Calculated properties

formula & space group & system & functional & remark & result \\
\hline
Al$_2$La$_2$SrGe$_4$ & Cm & - & DFT (r2SCAN) & - & DOS within ~0.4 eV of E$_F$ 0.443 states/eV per atom; energy relative to the composition-weighted average of Sr$_3$Al$_2$Ge$_4$ and La$_3$Al$_2$Ge$_4$ in their C2/m forms 30.59 meV/atom \\
Al$_4$NiRu$_3$ & Pmmm & Pd-on-Ni substitution, 1 in 4 & DFT-PBEsol & - & DOS within ~0.4 eV of E$_F$ 0.545 states/eV per atom \\
Ga$_4$ZnMn$_5$ & P4/mmm & Ge-on-Ga substitution (site 1 of 2), 25% Ge & hybrid DFT (HSE06) & - & DOS within ~0.4 eV of E$_F$ 0.341 states/eV per atom; spin polarization near E$_F$ -27.02 %; cell spin magnetic moment 20.68 μB; maximum local spin moment 4.337 μB \\
C40 TaSi$_2$ & P6$_4$22 & - & DFT (r2SCAN) & - & DOS within ~0.4 eV of E$_F$ 0.289 states/eV per atom \\
WAl5 & P6322 & Ta substituting for W, 1 in 6 & DFT (r2SCAN) & - & DOS within ~0.4 eV of E$_F$ 0.172 states/eV per atom \\
Cr3Si-type Nb$_3$Si & - & Cd-on-Nb substitution, 1 in 24 & DFT-PBEsol & - & DOS within ~0.4 eV of E$_F$ 0.852 states/eV per atom \\
AgPt$_3$ & C2/m & neutral Pt-on-Ag antisite defect, 36-atom cell & DFT-PBEsol & doubtful: it relaxed to a cell whose proportions differ from the given one's by over 8% & DOS within ~0.4 eV of E$_F$ 1.121 states/eV per atom \\
Sn$_2$In$_2$AuSb & R$\bar{3}$m & neutral interstitial Sn, 24-atom cell & MS-B86bl & doubtful: the cells may differ in a second way, such as a distortion that only some of them made, so their differences needn't come from the stated change & DOS within ~0.4 eV of E$_F$ 0.423 states/eV per atom \\
Li3SrNb4O12 & Im-3 & P substituting for O, 1 in 24 & r2SCAN+D3(BJ)-ATM & - & DOS within ~0.4 eV of E$_F$ 0.104 states/eV per atom \\
Ga$_2$InPd$_8$ & Immm & Ni-on-Pd substitution (next to 2 Ga, 2 In and 7 Pd), 1 in 24 & DFT-PBEsol & - & DOS within ~0.4 eV of E$_F$ 0.498 states/eV per atom \\
Ga$_3$ZnAu$_4$La$_2$ & C222 & Y-on-La substitution, 1 in 6 & DFT (r2SCAN) & - & DOS within ~0.4 eV of E$_F$ 0.508 states/eV per atom \\
Ti$_2$NbSi$_2$C$_5$ & P3m1 & - & TASK & - & DOS within ~0.4 eV of E$_F$ 0.296 states/eV per atom \\